amorphous mixed oxide of indium, gallium and zinc in the atomic proportions 5:1:3, In atom (bonded to 5 O and 1 H; to 6 O without the defect; 2.18 Å from the defect) at an O vacancy holding one H (charge +1; as H on metal; the missing O was bonded to 2 In and 2 Zn; nearest metals Zn at 1.8 Å, In at 2.2 Å, In at 2.2 Å, Zn at 2.9 Å and Zn at 3.5 Å) by HSE06 on r2SCAN geometries (remark: such values missed their lab check, which had only other elements; a learned potential made the glass; the sign means little, as η is near 1) -> quadrupole coupling constant C_Q of ¹¹⁵In -207 MHz
clean anatase TiO₂(101) surface, surface Ti atom (bonded to 5 O, and to N of the adsorbate; 0.7 Å below the adsorbate-free surface's top heavy atom) beside the adsorbed product of the step Hf(NMe2)3* → Hf(NMe2)2* + NMe2* (earlier: Hf(NMe2)4 dissociates at its bond to NMe2), adsorption density 0.86 nm⁻² by HSE06 ΔSCF on r2SCAN+rVV10 geometries (remark: its lab check passed, but had no case like this; its calibration, in a metal, may not carry over; the product may have lower forms; less sure, as electrons probably drifted into a level that the hole pulls down; less sure for a transition metal in a compound) -> Ti 2p3/2 binding energy (referenced to the vacuum level of the adsorbate-free surface, calibrated to one measured line) 463.12 eV
4H-SiC (P6₃mc), C vacancy adjacent to Ge on the Si site, global-minimum configuration found for each charge state by HSE06 (remark: not checked against measurements) -> relaxation volume ΔV_rel of the 0 charge state 0.4 Å3, biaxial strain coefficient of the formation energy, (001) plane, tensile strain positive, charge state q = 0 8 meV/%, dE_f/dε for uniaxial stress ∥ [100] (ε > 0 in tension, q = 0, min. over orientations) -54 meV/%, strain sensitivity of the defect formation energy under [100] uniaxial tensile stress, signed maximum over orientations (q = 0) 117 meV/%
hydroxylated m-HfO₂(1̄11) surface with 2.3 nm⁻² terminal OH, 2.3 nm⁻² bridging OH and 2.3 nm⁻² H₂O, reaction O-H* + Si2Cl6 → O-Si(SiCl3)Cl2* + HCl (first ligand exchange; SiCl3 = trichlorosilyl), 1.31 nm² surface cell by r2SCAN+rVV10 (remark: other bonds change too) -> highest occupied level of the slab relative to the vacuum level after the reaction and removal of any gaseous product -6.77 eV, E_LUMO of the reacted slab vs. vacuum (any gas-phase product removed) -1.94 eV, change in outward dipole moment per cell from the pre-reaction to the post-reaction surface (any gaseous product removed) -0.16 e Å
α-cristobalite SiO2(101) with 4.9 single silanols per nm², O atom (in C3H9O5Si; bonded to O and C) of the adsorbed product of the step O-SiMe(OMe)2* + O3 → O-Si(OMe)2(OOOMe)* (earlier: SiMe(OMe)3 binds at O-H and loses OMe as MeOH), coverage 0.61 per nm² by r2SCAN+rVV10 (remark: the product may have lower forms) -> r(O-O) 1.38 Å, O–C bond length 1.43 Å, height along the surface normal, measured from the adsorbate-free slab's topmost heavy atom 2.5 Å
amorphous indium gallium oxide with an atomic In:Ga ratio of 1:1, O atom (bonded to 2 In and 1 Ga; 3.98 Å from the defect) at an O vacancy holding one H (charge -1; as H on metal; the missing O was bonded to 1 In and 2 Ga; nearest metals Ga at 1.6 Å, Ga at 1.6 Å, In at 2.3 Å, In at 3.4 Å and Ga at 3.6 Å) by HSE06 on r2SCAN geometries (remark: such values missed their lab check; a learned potential made the glass; metals trap two of the electrons, and in HSE06 such forms are almost never as stable as charge +1) -> ¹⁷O QCC (C_Q) 6.11 MHz
OH/H-terminated GaAs(110) (one OH on each surface Ga, one H on each surface As), band of the Ga-O stretch of OH bonded to Ga (5 modes per cell) at the reacting site before the step O-H* + MoO2Cl2 → O-MoO2Cl* + HCl, 1.4 nm² supercell by rev-vdW-DF2 -> harmonic freq. (intensity-weighted avg.) 597 cm-1
CH₃CH₂I(ads) → C₂H₅(ads) + I(ads) on Ru(0001) at a PhEt precoverage of 1.3 nm⁻², 1.59 nm² cell, PhEt: ethylbenzene by rev-vdW-DF2 (remark: this method missed its lab check on clean surfaces' barriers; the clean surface's cell may differ in width) -> ΔETS relative to the clean surface (gas-phase reference for both) 0.47 eV
bare NiSi(010), in the setting Pnma, whose b is the shortest axis, C atom (bonded to 3 H and N; one of 2 alike) of intact adsorbed SiH3(NMe2), coverage 0.89 per nm² by r2SCAN ΔSCF on r2SCAN+rVV10 geometries (remark: its lab check passed, but had no case like this; the thin slab distorts; the surface is metastable, as it has a lower form) -> binding energy of the C 1s photoemission line (zero at the Fermi level, calibrated using one measured line) 286.02 eV
PbZrO3 (Pbam), Fe on Zr's site by r²SCAN -> net atomic charge of Fe from Bader analysis, defect charge state -4 1.22 e
2×1-reconstructed Ge(100) with SH and H sharing each dimer and no alternation of the SH side along the row, reaction S-H* + SiH3(NiPr2) → S-SiH3* + HNiPr2 (first ligand exchange), surface cell area 1.28 nm² by rev-vdW-DF2//r2SCAN+rVV10 (remark: not checked against measurements) -> E_ads of the unreacted molecule (negative = bound) -0.49 eV, E(separated products) − E(separated reactants) -0.45 eV, product-complex energy relative to the separated reactants (products adsorbed, not yet desorbed) -0.85 eV, desorption energy E_des (gaseous product) 0.39 eV
amorphous Ga₂O₃, O atom (bonded to 3 Ga at 1.82 to 2.00 Å) (the higher in coupling of 2 such), defect-free, melt-quenched sample 7 by r²SCAN (remark: such values missed their lab check; a learned potential made the glass) -> ¹⁷O QCC (C_Q) 6.61 MHz, EFG tensor asymmetry 0.21
fluorinated ZnO(101̄0) (wurtzite) with F at 11.9 per nm², F atom (in F5Mo; bonded to Mo; one of 3 alike) of reacted MoF6 (split into F5MoO (with O from the slab, on Zn) and F (on Zn)), adsorption density 0.75 nm⁻² by r2SCAN on r2SCAN+rVV10 geometries (remark: the surface is metastable, as it has a lower form; other products may be lower) -> ground-state partial charge on F from Bader analysis -0.54 e, range (max − min) of F 1s shifts over like atoms in the initial-state approximation 0.29 eV
AuSn (P6₃/mmc), (101̄0)-oriented surface, NiAs-type structure, 18.9 Å slab, cut between atomic planes 1.26 Å apart, with Sn outermost on both sides, reconstructed in a cell of 4.36 × 11.21 Å, for the Sn atom 0.15 Å below the outermost atom by r²SCAN -> q_Bader 0.66 e, shortest tin-gold distance 2.772 Å
H/Si(100)-(2×1) at 1 ML coverage (one H on each dimerized Si), band of the antisymmetric Mo-N stretch of N bonded to C and Mo (mixed with the C-N stretch of N bonded to C and Mo; rock of CH3 bonded to C; one mode per cell) at the reacting site after the step Si-H* + Mo(NtBu)2(NMe2)2 → Si-Mo(NtBu)2(NMe2)* + HNMe2, 1.2 nm² supercell by PBEsol (remark: not checked against measurements; the product may have lower forms; rough, from few k-points) -> absolute IR intensity A per cell (E ∥ surface, both directions summed) 17 km/mol
TS2 of HF-mediated Ge-N bond scission in aqueous solution for the GeF₃-NHGe(OH)₃ cluster (oxidised Ge nitride surface model), 3 further explicit waters, etchant at 1 mol/L, associative path; at this point: H transfer by B3LYP-D4/C-PCM -> interatomic distance r(Ge-N) for the bond to the departing group 1.887 Å, abs(ν_imag) 424 cm-1
Hf₀.₅Zr₀.₅O₂ in the tetragonal P42/nmc structure with Tb replacing 6.25% of the cations, charge-balanced by vacancies on 1.56% of the O sites, zero stress, one Hf₁₅Zr₁₅Tb₂O₆₃ special quasirandom structure (SQS) by r2SCAN+rVV10 -> effective coordination number of oxygen 3.4, average bond length of O 2.159 Å
the reaction chd* → cyclo[CH2CHCHCHCHCH]* + H* on Ir(111) precovered with 1.9 (MeCp) per nm², 1.61 nm² cell, chd: 1,3-cyclohexadiene by RPBE//rev-vdW-DF2 (remark: any barrier to entering the layer is left out) -> transition-state energy relative to the gas-phase reactant 0.71 eV
reaction Hf(cyclo[CCHCHCHCH])Cp(NH)Cl* → Hf(cyclo[CCHCHCHCH])CpCl* + NH* on Hf/N-terminated HfN(100) by r2SCAN+rVV10//rev-vdW-DF2 (remark: the same calculation in rev-vdW-DF2 missed its lab check) -> activation energy from the adsorbed reactant 1.58 eV
clean (100) facet of the cubic polymorph of TaN (distorted structure), surface Ta atom (bonded to 5 N, and to C of the adsorbate; 0.6 Å below the adsorbate-free surface's top heavy atom) beside intact adsorbed AlMe2Cl, adsorption density 0.65 nm⁻² by r2SCAN ΔSCF on r2SCAN+rVV10 geometries (remark: its lab check passed, but had no case like this; the thin slab distorts; the surface is metastable, as it has a lower form; the slab is probably too thin, so it may be 0.4 eV off; its calibration, in a metal, may not carry over) -> binding energy of the Ta 4f7/2 photoemission line (zero at the Fermi level, calibrated using one measured line) 23.88 eV
gaseous W(NMe2), name: (dimethylamido)tungsten by G0W0@ωB97X-D3(BJ)//ωB97X-D3(BJ) (remark: not checked against measurements) -> vertical ionization energy from occupied level 1 (counted from the HOMO, degenerate levels as one) 6.0 eV, vertical ionization energy from occupied level 2 (counted from the HOMO, degenerate levels as one) 7.4 eV, vertical ionization energy from occupied level 3 (counted from the HOMO, degenerate levels as one) 7.6 eV, vertical ionization energy from occupied level 4 (counted from the HOMO, degenerate levels as one) 7.6 eV, vertical ionization energy from occupied level 5 (counted from the HOMO, degenerate levels as one) 9.7 eV, vertical ionization energy from occupied level 6 (counted from the HOMO, degenerate levels as one) 12.6 eV
amorphous InGaZnO4 of low density (4.75 g/cm³), Zn atom (bonded to 4 O; 3.42 Å from the defect) at an O vacancy holding one H (charge -1; as H on metal; the missing O was bonded to 2 In, 1 Ga and 1 Zn; nearest metals In at 1.7 Å, Ga at 2.0 Å, In at 2.4 Å, Zn at 2.7 Å and Zn at 3.4 Å) by HSE06 on r2SCAN geometries (remark: such values missed their lab check; a learned potential made the glass; it may ionize in a larger cell; metals trap two of the electrons, and in HSE06 such forms are almost never as stable as charge +1) -> C_Q(⁶⁷Zn) -30.7 MHz
intermediate in the aqueous cleavage of the Si-O bond of Si(CH3)(OH)2-OH (a cluster model of a low-k organosilicate) by water (helped by H3PO4), 3 further explicit waters, etchant at 1 mol/L, associative path; at this point: adduct by B3LYP-D4/C-PCM -> interatomic distance r(Si-O) for the bond to the departing group 1.956 Å
dissociation of adsorbed CH₃CH₂OH into adsorbed CH₃CH₂O and H on the Rh(111) surface precovered with 1.9 MeCp ligands per nm², 1.57 nm² surface supercell by harmonic transition-state theory on RPBE//rev-vdW-DF2 (remark: the reactant is unbound in this method, so this means little) -> base-10 logarithm of the forward reaction rate constant in s⁻¹ at 200 °C 7.0, base-10 logarithm of the forward reaction rate constant in s⁻¹ at 300 °C 7.9, base-10 logarithm of the forward reaction rate constant in s⁻¹ at 400 °C 8.6